First-principles data

* Cs2BaThS4 (space group P2/m), As substituting for S (next to 1 Th), 25% As: PBEsol (remark: doubtful: the moment doesn't fit the electron count, so bands are partly filled on this k-mesh) net μ_spin per cell 0.600 μB, largest local magnetic moment (spin contribution) 0.340 μB
* monoclinic Pb3TiO5 (space group P21), silver at the lead position (Ag_{Pb}) (site 2 of 3), 8.33% Ag-doped: LDA net μ_spin per cell 1 μB, largest local magnetic moment (spin contribution) 0.386 μB
* cubic ZrMoZn4 (space group F-43m), manganese at the molybdenum position (Mn_{Mo}), 1 out of 4: LDA (remark: doubtful) net μ_spin per cell 2.719 μB
* rhombohedral Cd2HfSnO6 (space group R3), bismuth at the tin position (Bi_{Sn}), 1 out of 4: PBEsol (remark: doubtful) net μ_spin per cell 0.407 μB, largest local magnetic moment (spin contribution) 0.061 μB
* monoclinic HfTiS4 (space group P21/m), neutral sulfur vacancy (V_{S}) (next to 2 Hf and 1 Ti), supercell size: 36 atoms: N12 net μ_spin per cell 0.002 μB, largest local magnetic moment (spin contribution) 0.001 μB
* cubic Mg6MnO8 (space group Fm-3m), sodium at the magnesium position (Na_{Mg}), 16.7% Na-doped: LDA+U net μ_spin per cell 2 μB, largest local magnetic moment (spin contribution) 2.143 μB
* delafossite LaCuO2 (space group R-3m), Eu substituting for La, 12.5% Eu: PBEsol net μ_spin per cell 6 μB, largest local magnetic moment (spin contribution) 6.178 μB
* HfO2 (space group Pca21), Y substituting for Hf, 12.5% Y: PBEsol net μ_spin per cell 0.972 μB, largest local magnetic moment (spin contribution) 0.143 μB
* 3R-ScCuO2, cadmium at the copper position (Cd_{Cu}), 1 out of 7: vdW-DF2 (remark: doubtful) net μ_spin per cell 0.481 μB, largest local magnetic moment (spin contribution) 0.138 μB
* stannite-type copper cadmium tin sulfide, manganese at the copper position (Mn_{Cu}), 1 out of 8: r2SCAN+rVV10 (remark: doubtful: the moment doesn't fit the electron count, so bands are partly filled on this k-mesh) net μ_spin per cell 4.526 μB, largest local magnetic moment (spin contribution) 4.244 μB
* monoclinic silica (space group C2/m), arsenic at the silicon position (As_{Si}) (site 1 of 3), 1 out of 12: r2SCAN+rVV10 net μ_spin per cell 1 μB, largest local magnetic moment (spin contribution) 0.227 μB
* hexagonal Zr2Co12Si7 (space group P-6), gallium at the silicon position (Ga_{Si}) (site 1 of 3), 1 out of 14: r2SCAN+rVV10 net μ_spin per cell 8.932 μB, largest local magnetic moment (spin contribution) 1.202 μB
* MgCO3 (space group P321), neutral Mg vacancy (site 1 of 2), 45-atom cell: r²SCAN net μ_spin per cell 2 μB, largest local magnetic moment (spin contribution) 0.126 μB
* monoclinic KFeCr2O8 (space group C2/m), neutral chromium vacancy (V_{Cr}), supercell size: 36 atoms: r²SCAN (remark: not the ground state; doubtful) net μ_spin per cell 15 μB
* cubic NiTl2OsO6 (space group Fm-3m), chromium at the nickel position (Cr_{Ni}), 1 out of 4: r²SCAN (remark: not the ground state; doubtful) net μ_spin per cell 10 μB
* CsRbSnI6 (space group F-43m), Fe substituting for Sn, 1 in 4: TPSSh (remark: doubtful) net μ_spin per cell 3.995 μB
* orthorhombic Ag3PSe4 (space group Pmn21), chromium at the silver position (Cr_{Ag}) (site 2 of 2), 1 out of 12: r2SCAN+rVV10 net μ_spin per cell 5 μB, largest local magnetic moment (spin contribution) 3.921 μB
* tetragonal Rb2GeCl4Br2 (space group I4/mmm), neutral germanium vacancy (V_{Ge}), supercell size: 36 atoms: PBEsol+SOC net μ_spin per cell 3.934 μB, largest local magnetic moment (spin contribution) 0.633 μB, maximum magnitude of the site-projected orbital moment 0.050 μB
* orthorhombic Ba2MnTe3 (space group Pnma), bromine at the tellurium position (Br_{Te}) (site 3 of 3), 1 out of 24: PBEsol (remark: not the ground state) net μ_spin per cell 39 μB, largest local magnetic moment (spin contribution) 4.180 μB
* tetragonal CsFeF4 (space group P4/nmm), rubidium at the cesium position (Rb_{Cs}) (site 2 of 2), 1 out of 4: GAM (remark: not the ground state) net μ_spin per cell 20 μB, largest local magnetic moment (spin contribution) 4.205 μB
* orthorhombic InGa5P3As3 (space group Pmm2), neutral phosphorus vacancy (V_{P}) (next to 3 Ga and 1 In), supercell size: 24 atoms: r²SCAN (remark: doubtful) net μ_spin per cell 0.444 μB, largest local magnetic moment (spin contribution) 0.052 μB
* Mg3HgS4 (space group Cmmm), neutral Hg vacancy, 32-atom cell: r²SCAN (remark: doubtful: the moment doesn't fit the electron count, so bands are partly filled on this k-mesh) net μ_spin per cell 0.544 μB, largest local magnetic moment (spin contribution) 0.053 μB
* Ba3CaFe2O9 (space group P-3m1), In substituting for Fe, 1 in 4: PBEsol (remark: doubtful: the moment doesn't fit the electron count, so bands are partly filled on this k-mesh) net μ_spin per cell 2.509 μB, largest local magnetic moment (spin contribution) 2.192 μB
* Zn2TiO4 (space group P4322), Mo substituting for Ti, 1 in 4: mBJ net μ_spin per cell 2 μB, largest local magnetic moment (spin contribution) 1.700 μB
* scandium aluminate perovskite, selenium at the aluminum position (Se_{Al}), 1 out of 8: PBEsol net μ_spin per cell 1 μB, largest local magnetic moment (spin contribution) 0.266 μB
* monoclinic Rb3KCu2P2 (space group Pm), neutral rubidium vacancy (V_{Rb}) (site 2 of 3), supercell size: 32 atoms: r2SCAN+rVV10 (remark: doubtful) net μ_spin per cell 0.979 μB
* cubic TiRuFeGe (space group F-43m), neutral titanium vacancy (V_{Ti}), supercell size: 32 atoms: SOGGA net μ_spin per cell 1.974 μB, largest local magnetic moment (spin contribution) 0.583 μB
* tetragonal Cd4S3Te (space group P-4m2), neutral cadmium vacancy (V_{Cd}) (next to 2 S and 2 Te), supercell size: 32 atoms: LDA (remark: doubtful: the moment doesn't fit the electron count, so bands are partly filled on this k-mesh) net μ_spin per cell 0.734 μB, largest local magnetic moment (spin contribution) 0.238 μB
* palmierite-type barium orthovanadate, zirconium at the barium position (Zr_{Ba}) (6-fold site), 16.7% Zr-doped: LC-ωPBE net μ_spin per cell 2 μB
* BaAl4O7 (space group C2/c), neutral Al vacancy (site 2 of 2), 48-atom cell: r²SCAN net μ_spin per cell 3 μB, largest local magnetic moment (spin contribution) 0.740 μB
* cubic MgNbOsGa (space group F-43m), neutral niobium-on-magnesium antisite (Nb_{Mg}), supercell size: 32 atoms: WC (remark: doubtful: the moment doesn't fit the electron count, so bands are partly filled on this k-mesh) net μ_spin per cell 0.632 μB, largest local magnetic moment (spin contribution) 0.185 μB
* tetragonal hafnium silicate (space group I41/amd), iron at the silicon position (Fe_{Si}), 1 out of 8: r2SCAN+rVV10 net μ_spin per cell 4 μB, largest local magnetic moment (spin contribution) 3.048 μB